First-principles data

Task: estimate the r2SCAN on HSE06 geometries result for S on N's site next to a vacancy of Ga in wurtzite GaN (P63mc) (charge 0, spin 1, about C1 symmetry, nucleus: Ga with 4 N at 1.93 to 1.95 Å, 1.93 Å from the atom with the most spin).
Answer: CQ(⁶⁹Ga) 9.27 MHz and net spin within the atom's Voronoi cell -0.006 electrons